Relaxed structures from a DFT study of these cases:
- C on Ga's site with added H near the interface of Si3N4 on the polar faces of GaN
- C on Ga's site near the interface of Si3N4 on the polar faces of GaN

They can include metastable forms and reference structures, such as a clean host or a free molecule. Learned potentials proposed many of the starting structures, and made any amorphous part.

A periodic cell (CGa74H22N146Si50), relaxed in HSE06:
293
Lattice="11.4786 0 0 -0.4415 11.4701 0 -0.2932 -0.2245 23.9293" pbc="T T T"
H 7.22 10.281 0.021
N 10.153 1.221 0.443
N 0.02 6.616 0.538
N 9.177 4.395 0.681
N 6.983 1.947 0.817
N 3.832 2.699 0.839
N 0.756 3.551 0.831
N 6.126 4.966 0.768
N 2.147 8.841 0.842
N 10.521 9.619 0.795
N 4.295 11.073 0.77
N 1.67 0.414 0.854
N 3.04 5.757 0.885
N 8.292 7.341 0.927
N 5.248 8.061 0.903
N 7.402 10.384 1.007
Ga 8.728 2.481 1.254
Ga 9.215 10.955 1.323
Ga 0.391 1.663 1.366
Ga 5.681 3.154 1.414
Ga 10.944 4.856 1.417
Ga 4.737 6.242 1.422
Ga 1.767 7.011 1.377
Ga 10.121 7.823 1.357
Ga 0.822 10.166 1.403
Ga 6.517 0.252 1.456
Ga 3.359 0.884 1.454
Ga 2.571 4.063 1.475
Ga 7.837 5.545 1.464
Ga 3.898 9.323 1.493
Ga 6.983 8.596 1.566
N 0.328 1.709 3.345
N 8.776 2.472 3.274
N 10.947 4.8 3.337
N 10.081 7.816 3.318
N 9.193 10.909 3.305
N 6.505 0.167 3.408
N 3.442 0.917 3.408
N 5.626 3.229 3.372
N 2.544 3.968 3.414
N 7.852 5.518 3.382
N 4.79 6.287 3.388
N 1.666 7.062 3.36
N 3.878 9.338 3.414
N 0.783 10.094 3.373
N 6.977 8.585 3.469
Ga 1.651 0.416 4.007
Ga 10.066 1.203 4.009
Ga 6.987 1.968 3.962
Ga 3.872 2.699 4.039
Ga 0.778 3.473 4.009
Ga 9.19 4.234 3.983
Ga 6.074 4.997 4.02
Ga 2.997 5.773 3.987
Ga -0.078 6.568 4.024
Ga 8.325 7.303 4.023
Ga 2.089 8.835 4.035
Ga 10.5 9.615 3.992
Ga 7.429 10.401 4.016
Ga 5.197 8.055 4.057
Ga 4.311 11.129 4.062
N 6.971 1.952 5.933
N 9.184 4.226 5.93
N 2.985 5.758 5.948
N 1.638 0.4 5.987
N 10.056 1.173 5.978
N 3.858 2.691 5.991
N 0.774 3.456 5.962
N 6.073 4.986 5.957
N -0.1 6.537 5.966
N 8.303 7.3 5.963
N 5.18 8.057 5.988
N 2.082 8.841 5.984
N 10.483 9.599 5.954
N 7.416 10.382 5.968
N 4.297 11.123 6.004
Ga 7.845 5.496 6.549
Ga 6.511 0.177 6.597
Ga 3.392 0.916 6.646
Ga 8.727 2.449 6.595
Ga 5.629 3.2 6.598
Ga 2.536 3.978 6.614
Ga 10.948 4.74 6.599
Ga 4.745 6.255 6.597
Ga 1.68 7.042 6.601
Ga 10.069 7.825 6.614
Ga 6.958 8.588 6.563
Ga 3.85 9.333 6.618
Ga 9.178 10.86 6.642
Ga 0.342 1.682 6.656
Ga 0.75 10.096 6.668
N 8.716 2.445 8.55
N 10.958 4.724 8.536
N 7.83 5.491 8.48
N 4.753 6.236 8.541
N 1.697 7.042 8.526
N 6.94 8.591 8.501
N 6.478 0.17 8.553
N 3.36 0.899 8.607
N 0.341 1.658 8.636
N 5.607 3.184 8.552
N 2.528 3.964 8.571
N 10.054 7.822 8.562
N 3.843 9.317 8.556
N 9.161 10.839 8.619
N 0.713 10.056 8.666
Ga 8.268 7.288 9.046
Ga 9.179 4.256 9.124
Ga 5.184 8.032 9.123
Ga 10.035 1.17 9.221
Ga 6.947 1.943 9.194
Ga 3.835 2.687 9.228
Ga 6.083 4.962 9.156
Ga 2.976 5.747 9.207
Ga -0.07 6.537 9.181
Ga 2.089 8.8 9.245
Ga 7.36 10.369 9.173
Ga 4.258 11.099 9.188
Ga 0.788 3.454 9.275
Ga 1.626 0.343 9.352
Ga 10.429 9.552 9.375
N 0.028 6.521 11.028
N 8.179 7.286 10.951
N 9.191 4.316 11.051
N 6.122 4.925 11.117
N 3.036 5.728 11.148
N 5.233 7.993 11.058
N 7.248 10.415 11.126
N 4.196 11.058 11.129
N 9.989 1.193 11.165
N 6.954 1.949 11.166
N 3.839 2.673 11.185
H 9.126 7.529 11.239
N 2.188 8.758 11.189
N 0.797 3.422 11.28
N 1.605 0.247 11.351
N 9.959 9.506 11.472
Ga 10.973 4.865 11.632
Ga 6.96 8.596 11.644
Ga 6.355 0.175 11.721
Ga 8.739 2.569 11.706
Ga 7.85 5.562 11.702
Ga 4.797 6.21 11.707
Ga 3.945 9.228 11.734
Ga 5.604 3.174 11.767
Ga 1.674 6.981 11.78
Ga 3.385 0.886 11.896
Ga 0.291 1.61 11.896
Ga 2.576 4 11.924
Ga 8.875 11.035 11.908
Ga 1.032 9.881 12.246
C 10.691 8.928 12.442
H 0.117 1.476 13.446
N 10.18 8.116 13.437
H 3.663 1.088 13.466
N 7.012 8.36 13.547
N 6.083 0.066 13.575
N 8.935 3.038 13.554
N 10.843 5.312 13.586
N 8.246 5.935 13.575
N 5.101 6.091 13.603
N 1.51 7.172 13.738
N 2.973 4.304 13.797
N 4.146 8.663 13.75
N 8.997 0.052 13.936
N 5.567 3.136 13.874
H 0.047 4.674 14.025
Si 8.474 7.585 14.024
H 6.548 3.372 14.055
Si 9.22 4.667 14.071
H 4.358 9.608 14.101
N 1.777 9.845 14.094
Si -0.1 6.933 14.207
Si 5.568 7.608 14.184
H 0.464 2.702 14.42
Si 4.574 4.661 14.359
Si 2.509 8.335 14.525
H 9.312 11.035 14.456
Si 5.597 1.382 14.615
Si 6.945 11.245 14.631
Si 8.835 1.793 14.716
N 0.575 3.437 15.123
N 7.263 1.433 15.297
Si 2.202 3.933 15.264
Si 0.998 10.623 15.314
N 1.561 0.837 15.524
N 9.239 4.38 15.73
N 8.575 7.999 15.746
N 10.752 10.65 15.673
N 4.679 0.497 15.938
N 10.126 1.865 15.886
N 3.395 2.77 15.853
N 5.778 7.664 15.899
N 6.607 10.219 15.921
N -0.352 6.867 15.955
Si 10.643 3.491 16.145
N 4.721 4.859 16.09
N 2.883 8.028 16.207
Si -0.072 0.823 16.259
Si 3.051 1.213 16.302
H 9.112 5.158 16.363
N 1.969 5.28 16.392
Si 7.104 8.642 16.4
Si 9.85 7.649 16.856
Si 4.464 7.936 16.917
Si 5.299 10.892 16.932
Si 4.554 3.374 16.994
N 1.358 10.059 16.951
H 6.434 2.088 17.071
Si 0.512 5.793 17.121
Si 3.462 5.426 17.201
Si -0.305 10.231 17.312
N 4.307 9.583 17.54
N 11.089 4.252 17.584
Si 2.575 9.161 17.622
N 5.709 2.387 17.727
H 6.835 6.067 17.807
N 2.612 1.39 17.939
N 10.343 8.947 17.929
N -0.122 0.348 17.988
N 9.42 6.476 18.029
N 4.122 6.707 18.109
N 7.146 8.792 18.123
N 6.875 0.148 18.175
N 3.512 4.035 18.206
H 2.081 0.642 18.354
N 0.625 6.779 18.559
H 8.748 2.173 18.709
Si 7.958 6.017 18.757
Si 2.697 2.76 18.948
Si 7.402 10.386 18.868
Si 10.088 3.915 19.028
N 9.68 2.237 19.103
Si 5.926 1.302 19.154
N 8.38 4.457 19.317
Si 10.586 6.541 19.335
N 2.151 8.846 19.343
Si 10.392 0.711 19.409
N 9.007 10.697 19.488
Si 10.132 9.317 19.629
Si 6.532 8.143 19.692
Si 4.305 6.289 19.826
N 5.003 -0.049 19.947
Si 1.619 7.274 19.934
N 1.319 3.046 19.968
N 10.953 5.009 20.048
N 3.842 2.309 20.122
N 5.446 4.916 20.185
N 7.523 6.871 20.213
N 2.582 5.875 20.263
N 9.911 7.787 20.293
N 4.93 7.941 20.261
N 6.665 9.768 20.296
N 6.429 2.503 20.361
Si 7.129 4.082 20.425
N 2.163 0.329 20.498
Si 1.138 4.672 20.608
N 0.001 9.9 20.575
Si 1.747 10.072 20.572
Si 3.796 0.745 20.796
Si 4.924 3.373 20.767
Si 4.808 9.751 20.79
Si 1.151 1.61 21.048
N 11.011 0.945 21.129
H -0.355 10.716 21.088
Si 8.709 7.375 21.449
N 0.703 7.364 21.543
H 0.16 8.224 21.494
N 3.165 9.894 21.659
Si 7.282 10.096 21.903
N 8.386 0.281 22.137
N 7.373 4.319 22.168
N 0.775 4.829 22.314
N 9.552 6.027 22.346
N 8.216 8.742 22.301
N 4.531 3.631 22.42
N 5.552 10.157 22.388
H 7.583 0.819 22.477
N 4.091 0.94 22.472
Si 9.819 1.257 22.502
N 1.689 2.305 22.535
N 10.129 3.031 22.52
H 5.495 6.117 22.578
Si -0.165 6.233 22.639
Si 8.975 4.396 22.837
Si 5.795 4.719 22.949
Si 3.436 2.402 23.047
Si 0.386 3.349 23.039
Si 4.068 10.827 22.95
H 10.157 9.378 23.706
H 7.95 7.265 23.846
H 4.994 7.884 23.815
H 1.904 8.616 23.751

A periodic cell (CGa74H22N146Si50, charge -1, net moment 1 μB), relaxed in HSE06:
293
Lattice="11.4786 0 0 -0.4415 11.4701 0 -0.2932 -0.2245 23.9293" pbc="T T T"
H 7.217 10.306 0.016
N 10.159 1.225 0.442
N 0.026 6.618 0.54
N 9.181 4.395 0.68
N 6.988 1.956 0.806
N 3.835 2.705 0.84
N 0.761 3.556 0.832
N 6.128 4.971 0.763
N 2.162 8.846 0.826
N 10.533 9.625 0.78
N 4.299 11.081 0.777
N 1.683 0.421 0.852
N 3.053 5.761 0.871
N 8.298 7.345 0.918
N 5.254 8.066 0.884
N 7.409 10.396 1.001
Ga 8.732 2.489 1.25
Ga 10.128 7.828 1.342
Ga 9.224 10.961 1.308
Ga 0.401 1.671 1.355
Ga 5.687 3.162 1.409
Ga 10.947 4.86 1.41
Ga 4.747 6.25 1.415
Ga 1.78 7.016 1.357
Ga 0.836 10.171 1.385
Ga 6.522 0.265 1.451
Ga 3.371 0.892 1.453
Ga 2.579 4.073 1.47
Ga 7.841 5.548 1.451
Ga 6.989 8.605 1.541
Ga 3.911 9.329 1.487
N 0.348 1.726 3.328
N 8.788 2.487 3.261
N 10.961 4.807 3.326
N 1.691 7.072 3.337
N 10.098 7.825 3.3
N 9.211 10.923 3.285
N 6.52 0.184 3.397
N 3.469 0.933 3.402
N 5.645 3.243 3.367
N 2.563 3.985 3.409
N 7.865 5.525 3.365
N 4.808 6.301 3.38
N 6.988 8.598 3.441
N 3.904 9.351 3.403
N 0.808 10.106 3.356
Ga 1.675 0.438 3.98
Ga 10.085 1.224 3.983
Ga 7.004 1.98 3.963
Ga 3.894 2.717 4.035
Ga 0.797 3.489 4.001
Ga 9.204 4.248 3.975
Ga 6.092 5.012 4.017
Ga 3.019 5.79 3.986
Ga -0.051 6.574 3.993
Ga 8.33 7.314 3.989
Ga 2.119 8.841 4.011
Ga 10.521 9.629 3.962
Ga 7.441 10.411 3.991
Ga 5.22 8.068 4.056
Ga 4.335 11.141 4.061
N 1.68 0.441 5.948
N 10.086 1.209 5.939
N 6.998 1.966 5.931
N 9.208 4.248 5.918
N 3.015 5.784 5.948
N -0.057 6.538 5.926
N 8.307 7.312 5.913
N 10.514 9.618 5.919
N 7.433 10.396 5.932
N 3.892 2.72 5.982
N 0.805 3.478 5.953
N 6.097 5.008 5.95
N 5.214 8.076 5.984
N 2.13 8.847 5.952
N 4.331 11.138 6.002
Ga 10.078 7.807 6.516
Ga 6.549 0.187 6.609
Ga 3.435 0.944 6.633
Ga 0.369 1.703 6.635
Ga 8.754 2.471 6.593
Ga 5.664 3.224 6.601
Ga 2.568 4.004 6.609
Ga 10.972 4.755 6.585
Ga 7.869 5.522 6.553
Ga 4.778 6.281 6.609
Ga 1.705 7.065 6.596
Ga 6.993 8.608 6.572
Ga 3.886 9.348 6.626
Ga 0.816 10.128 6.581
Ga 9.188 10.9 6.57
N 10.073 7.783 8.423
N 8.754 2.462 8.541
N 5.654 3.214 8.546
N 10.987 4.749 8.53
N 7.865 5.512 8.467
N 1.706 7.074 8.538
N 6.987 8.626 8.496
N 0.809 10.117 8.542
N 9.191 10.887 8.52
N 6.54 0.174 8.568
N 3.426 0.94 8.586
N 0.374 1.691 8.611
N 2.566 4.003 8.564
N 4.784 6.272 8.55
N 3.876 9.336 8.563
Ga 10.498 9.551 8.981
Ga 9.194 4.277 9.131
Ga -0.075 6.566 9.111
Ga 8.304 7.31 9.136
Ga 10.069 1.183 9.221
Ga 6.983 1.96 9.199
Ga 3.886 2.732 9.221
Ga 6.129 4.999 9.176
Ga 3.009 5.79 9.214
Ga 5.242 8.068 9.159
Ga 7.443 10.375 9.216
Ga 4.311 11.12 9.19
Ga 1.686 0.396 9.299
Ga 0.824 3.484 9.252
Ga 2.113 8.847 9.252
N 10.497 9.386 10.86
N 9.197 4.328 11.049
N 0.001 6.547 11.027
N 8.232 7.315 10.965
N 6.13 4.953 11.118
N 5.242 8.048 11.086
N 4.266 11.087 11.13
N 10.033 1.24 11.163
N 6.979 1.954 11.166
N 3.886 2.756 11.172
N 0.828 3.502 11.246
N 3.005 5.806 11.159
N 2.147 8.849 11.218
N 7.413 10.412 11.187
N 1.724 0.411 11.282
H 10.745 7.163 11.394
Ga 6.45 0.153 11.736
Ga 8.752 2.586 11.715
Ga 10.949 4.827 11.678
Ga 7.886 5.662 11.714
Ga 4.818 6.249 11.709
Ga 7.063 8.55 11.695
Ga 5.656 3.216 11.778
Ga 3.954 9.26 11.763
Ga 3.491 0.977 11.86
Ga 0.342 1.687 11.86
Ga 2.602 4.056 11.929
Ga 1.682 7.066 11.852
C 10.584 9.919 11.953
Ga 8.971 11.12 12.088
Ga 1.106 10.14 12.239
H 0.204 1.516 13.407
H 3.728 1.126 13.451
N 6.105 0.062 13.583
N 8.921 2.977 13.574
N 10.807 5.22 13.589
N 8.105 5.816 13.631
N 5.036 6.1 13.611
N 10.049 7.905 13.649
N 7.011 8.31 13.603
N 2.958 4.284 13.811
N 1.424 7.162 13.764
N 4.098 8.661 13.767
N 5.569 3.142 13.881
N 8.985 0.066 14.04
H -0.001 4.579 14.026
H 6.543 3.392 14.083
Si 9.161 4.616 14.081
Si 8.495 7.482 14.094
H 4.297 9.597 14.146
N 1.725 9.855 14.088
Si -0.243 6.917 14.237
Si 5.549 7.605 14.196
Si 4.562 4.659 14.366
H 0.458 2.674 14.467
Si 2.44 8.318 14.526
H 9.297 11.02 14.543
Si 5.585 1.375 14.615
Si 6.927 11.226 14.684
Si 8.805 1.78 14.776
N 0.568 3.405 15.172
Si 2.188 3.921 15.282
Si 0.936 10.606 15.323
N 7.224 1.422 15.352
N 1.53 0.818 15.545
N 9.218 4.34 15.75
N 10.701 10.655 15.705
N 4.654 0.473 15.937
N 10.104 1.859 15.94
N 3.381 2.748 15.863
N 5.71 7.65 15.918
N 8.479 7.877 15.861
N -0.366 6.791 16.026
N 6.577 10.187 15.958
N 4.709 4.838 16.104
Si 10.629 3.482 16.179
N 2.826 8.026 16.219
Si -0.096 0.817 16.299
Si 3.03 1.191 16.306
H 9.057 5.128 16.361
N 1.962 5.255 16.423
Si 7.056 8.59 16.437
Si 9.817 7.588 16.88
Si 4.406 7.929 16.925
Si 5.267 10.87 16.945
Si 4.542 3.35 17
N 1.304 10.038 16.957
H 6.407 2.049 17.076
Si 3.455 5.403 17.218
Si 0.501 5.767 17.155
Si -0.357 10.205 17.326
N 11.078 4.221 17.627
Si 2.527 9.153 17.628
N 4.257 9.576 17.557
N 5.691 2.36 17.74
H 6.817 6.057 17.847
N 2.595 1.368 17.949
N -0.143 0.325 18.024
N 10.312 8.915 17.953
N 9.409 6.442 18.093
N 4.089 6.696 18.125
N 6.852 0.126 18.195
N 3.51 4.012 18.223
N 7.086 8.773 18.162
H 2.037 0.63 18.35
N 0.617 6.747 18.606
H 8.748 2.15 18.683
Si 7.941 6.001 18.795
Si 7.373 10.361 18.887
Si 2.681 2.74 18.953
N 9.65 2.215 19.142
Si 10.068 3.897 19.054
Si 5.912 1.281 19.164
N 8.359 4.434 19.343
Si 10.365 0.689 19.432
Si 10.574 6.519 19.374
N 2.127 8.837 19.361
N 8.981 10.674 19.513
Si 10.115 9.296 19.645
Si 6.508 8.126 19.72
Si 4.285 6.277 19.839
N 4.985 -0.064 19.966
N 1.304 3.032 19.977
Si 1.61 7.261 19.955
N 3.815 2.297 20.141
N 10.933 4.984 20.086
N 5.434 4.904 20.197
N 2.573 5.859 20.29
N 7.504 6.86 20.252
N 9.906 7.773 20.33
N 4.905 7.925 20.289
N 6.643 9.753 20.325
N 6.403 2.483 20.376
Si 7.113 4.054 20.439
N 2.146 0.315 20.515
Si 1.127 4.659 20.617
N -0.019 9.887 20.6
Si 1.726 10.059 20.587
Si 3.778 0.733 20.807
Si 4.903 3.363 20.769
Si 4.791 9.739 20.808
N 10.997 0.933 21.147
Si 1.137 1.599 21.056
H -0.375 10.702 21.111
Si 8.695 7.37 21.47
H 0.155 8.219 21.514
N 0.701 7.36 21.569
N 3.148 9.885 21.68
Si 7.269 10.089 21.918
N 8.374 0.277 22.154
N 7.366 4.301 22.178
N 0.774 4.824 22.327
N 8.204 8.738 22.326
N 4.52 3.629 22.425
N 9.543 6.021 22.365
N 5.538 10.148 22.408
H 7.572 0.817 22.492
N 4.078 0.935 22.482
Si 9.811 1.253 22.506
N 1.679 2.298 22.541
N 10.124 3.027 22.526
H 5.494 6.114 22.573
Si -0.17 6.227 22.645
Si 8.971 4.39 22.837
Si 5.788 4.715 22.943
Si 3.428 2.401 23.049
Si 0.381 3.346 23.041
Si 4.057 10.825 22.959
H 1.925 8.623 23.736
H 10.167 9.383 23.691
H 7.958 7.273 23.838
H 4.992 7.89 23.796

A periodic cell (CGa74H22N146Si50, charge -2), relaxed in HSE06:
293
Lattice="11.4786 0 0 -0.4415 11.4701 0 -0.2932 -0.2245 23.9293" pbc="T T T"
H 7.197 10.314 0.011
N 10.156 1.226 0.438
N 0.023 6.619 0.537
N 9.178 4.396 0.678
N 1.679 0.424 0.841
N 6.983 1.959 0.799
N 3.831 2.708 0.838
N 0.759 3.557 0.83
N 6.125 4.973 0.761
N 2.158 8.848 0.82
N 10.528 9.627 0.772
N 4.296 11.082 0.775
N 3.05 5.764 0.863
N 8.293 7.348 0.912
N 5.248 8.068 0.879
N 7.401 10.399 0.994
Ga 8.727 2.491 1.25
Ga 10.124 7.83 1.338
Ga 9.218 10.963 1.303
Ga 0.398 1.672 1.355
Ga 5.683 3.165 1.41
Ga 10.945 4.861 1.41
Ga 7.838 5.551 1.449
Ga 4.742 6.252 1.416
Ga 1.778 7.019 1.357
Ga 0.832 10.174 1.381
Ga 6.517 0.269 1.452
Ga 3.366 0.894 1.452
Ga 2.576 4.077 1.47
Ga 6.982 8.608 1.536
Ga 3.906 9.331 1.486
N 0.343 1.733 3.321
N 8.78 2.494 3.256
N 10.956 4.813 3.322
N 1.686 7.077 3.331
N 10.092 7.829 3.291
N 0.803 10.112 3.346
N 9.203 10.93 3.275
N 6.512 0.191 3.393
N 3.463 0.939 3.396
N 5.639 3.249 3.364
N 2.558 3.992 3.406
N 7.858 5.53 3.36
N 4.8 6.307 3.377
N 6.979 8.603 3.433
N 3.897 9.356 3.398
Ga 1.669 0.443 3.98
Ga 10.079 1.23 3.979
Ga 6.997 1.986 3.966
Ga 3.887 2.722 4.037
Ga 0.791 3.495 4.004
Ga 9.198 4.255 3.977
Ga 6.085 5.018 4.02
Ga 3.011 5.797 3.993
Ga -0.056 6.581 3.993
Ga 8.323 7.32 3.987
Ga 2.111 8.847 4.013
Ga 10.514 9.635 3.957
Ga 7.433 10.416 3.989
Ga 5.211 8.075 4.059
Ga 4.326 11.145 4.064
N 1.672 0.453 5.935
N 10.079 1.221 5.926
N 6.99 1.975 5.926
N 0.797 3.489 5.95
N 9.202 4.258 5.914
N 6.089 5.016 5.949
N 3.005 5.795 5.949
N -0.063 6.548 5.919
N 8.296 7.319 5.904
N 2.119 8.856 5.945
N 10.503 9.627 5.901
N 7.421 10.403 5.921
N 3.884 2.729 5.979
N 5.201 8.085 5.983
N 4.32 11.144 5.998
Ga 10.069 7.819 6.513
Ga 6.54 0.193 6.61
Ga 3.424 0.95 6.637
Ga 0.362 1.711 6.636
Ga 8.748 2.48 6.593
Ga 5.656 3.232 6.606
Ga 2.56 4.014 6.615
Ga 10.966 4.768 6.592
Ga 7.863 5.532 6.557
Ga 4.769 6.291 6.616
Ga 1.694 7.08 6.608
Ga 6.984 8.615 6.573
Ga 3.87 9.355 6.64
Ga 0.802 10.14 6.585
Ga 9.18 10.91 6.564
N 10.057 7.782 8.405
N 8.743 2.478 8.533
N 5.646 3.224 8.545
N 10.981 4.763 8.531
N 7.856 5.519 8.466
N 1.695 7.092 8.544
N 6.974 8.632 8.492
N 0.787 10.139 8.514
N 9.165 10.915 8.492
N 6.525 0.185 8.56
N 3.419 0.951 8.583
N 0.368 1.704 8.601
N 2.559 4.016 8.565
N 4.775 6.283 8.552
N 3.852 9.344 8.571
Ga 10.452 9.559 9.025
Ga 9.188 4.287 9.136
Ga -0.088 6.592 9.124
Ga 8.302 7.322 9.139
Ga 10.061 1.194 9.214
Ga 6.977 1.967 9.199
Ga 3.876 2.739 9.225
Ga 6.122 5.009 9.179
Ga 2.997 5.807 9.222
Ga 5.228 8.083 9.168
Ga 7.435 10.385 9.209
Ga 4.3 11.126 9.194
Ga 1.672 0.396 9.306
Ga 0.814 3.493 9.256
Ga 2.06 8.877 9.288
N 10.737 9.337 10.798
N 0.005 6.538 11.035
N 8.227 7.309 10.965
N 10.033 1.251 11.143
N 9.192 4.327 11.053
N 6.127 4.958 11.118
N 5.248 8.053 11.093
N 4.279 11.097 11.131
N 6.98 1.959 11.164
N 3.889 2.766 11.174
N 0.827 3.507 11.245
N 3.004 5.813 11.164
N 2.174 8.861 11.245
N 7.413 10.411 11.165
N 1.745 0.43 11.279
H 10.771 7.191 11.386
Ga 6.471 0.151 11.732
Ga 8.761 2.574 11.715
Ga 10.946 4.828 11.68
Ga 7.885 5.66 11.715
Ga 4.817 6.256 11.71
Ga 7.076 8.558 11.695
Ga 0.342 1.674 11.846
Ga 5.659 3.22 11.774
Ga 3.962 9.27 11.774
Ga 3.496 0.979 11.853
Ga 2.597 4.061 11.925
Ga 1.679 7.087 11.853
C 10.638 9.923 11.91
Ga 9.039 11.052 12.047
Ga 1.06 10.119 12.275
H 0.2 1.534 13.399
H 3.803 1.153 13.457
N 6.106 0.037 13.578
N 8.921 2.97 13.579
N 10.812 5.209 13.596
N 8.103 5.805 13.636
N 5.041 6.091 13.614
N 7.02 8.3 13.608
N 10.052 7.884 13.671
N 2.958 4.276 13.814
N 1.433 7.162 13.776
N 4.119 8.645 13.784
N 5.57 3.139 13.876
N 8.978 0.069 14.045
H 0.002 4.564 14.025
H 6.544 3.383 14.085
Si 9.163 4.606 14.082
Si 8.5 7.47 14.097
N 1.796 9.859 14.136
Si -0.234 6.907 14.242
Si 5.56 7.595 14.198
H 4.314 9.582 14.159
Si 4.565 4.65 14.361
H 0.459 2.667 14.468
Si 2.459 8.313 14.54
H 9.292 11.012 14.521
Si 5.565 1.357 14.587
Si 6.929 11.222 14.679
Si 8.8 1.762 14.77
N 0.572 3.391 15.181
N 7.208 1.418 15.343
Si 2.19 3.911 15.284
Si 0.959 10.594 15.337
N 1.532 0.811 15.552
N 10.718 10.636 15.713
N 9.223 4.337 15.754
N 4.652 0.461 15.94
N 10.099 1.848 15.946
N 3.383 2.739 15.867
N 5.72 7.636 15.926
N 8.483 7.867 15.871
N -0.357 6.782 16.038
N 6.579 10.18 15.959
N 4.713 4.829 16.103
Si 10.628 3.47 16.18
N 2.836 8.004 16.24
Si -0.097 0.803 16.291
Si 3.032 1.181 16.308
H 9.074 5.132 16.358
N 1.966 5.24 16.432
Si 7.061 8.585 16.436
Si 9.825 7.582 16.881
Si 4.418 7.918 16.933
Si 5.268 10.862 16.938
Si 4.546 3.34 16.997
N 1.319 10.041 16.985
H 6.399 2.03 17.061
Si 3.463 5.396 17.218
Si 0.506 5.756 17.159
Si -0.344 10.199 17.334
N 11.079 4.211 17.631
Si 2.539 9.141 17.635
N 4.268 9.566 17.567
N 5.696 2.351 17.737
H 6.82 6.052 17.849
N -0.143 0.32 18.027
N 2.601 1.361 17.954
N 10.323 8.907 17.96
N 9.415 6.439 18.099
N 4.103 6.682 18.134
N 6.859 0.119 18.196
N 3.52 4.005 18.226
N 7.092 8.766 18.165
H 2.036 0.625 18.348
N 0.624 6.735 18.616
H 8.761 2.141 18.654
Si 7.945 5.997 18.795
Si 7.377 10.354 18.886
Si 2.684 2.736 18.951
N 9.646 2.208 19.148
Si 10.069 3.89 19.054
Si 5.922 1.274 19.159
N 8.36 4.429 19.344
Si 10.366 0.683 19.43
Si 10.578 6.513 19.377
N 2.136 8.826 19.372
N 8.984 10.666 19.519
Si 10.12 9.29 19.647
Si 6.51 8.122 19.72
Si 4.29 6.27 19.842
N 4.988 -0.065 19.967
N 1.303 3.028 19.975
Si 1.616 7.253 19.961
N 10.931 4.976 20.091
N 3.807 2.298 20.151
N 5.439 4.899 20.202
N 2.578 5.851 20.298
N 7.506 6.856 20.253
N 9.911 7.768 20.335
N 4.91 7.92 20.296
N 6.644 9.75 20.326
N 6.402 2.478 20.375
Si 7.113 4.048 20.438
N 2.148 0.309 20.519
Si 1.126 4.653 20.617
N -0.015 9.882 20.605
Si 1.73 10.053 20.59
Si 3.779 0.731 20.806
Si 4.904 3.358 20.769
Si 4.794 9.736 20.808
N 10.998 0.93 21.147
Si 1.139 1.595 21.054
H -0.37 10.7 21.111
Si 8.697 7.366 21.469
H 0.161 8.214 21.518
N 0.706 7.355 21.574
N 3.152 9.882 21.683
Si 7.272 10.086 21.917
N 8.375 0.274 22.153
N 7.366 4.297 22.178
N 0.774 4.821 22.326
N 8.206 8.735 22.325
N 4.521 3.627 22.425
N 9.543 6.018 22.365
N 5.541 10.148 22.409
H 7.574 0.812 22.498
N 4.079 0.934 22.482
Si 9.812 1.252 22.505
N 1.679 2.296 22.539
N 10.123 3.026 22.524
H 5.495 6.112 22.57
Si -0.17 6.224 22.646
Si 8.97 4.388 22.837
Si 5.788 4.713 22.941
Si 3.427 2.4 23.047
Si 0.38 3.344 23.04
Si 4.059 10.825 22.959
H 1.922 8.623 23.73
H 10.161 9.384 23.683
H 7.952 7.277 23.832
H 4.985 7.89 23.791
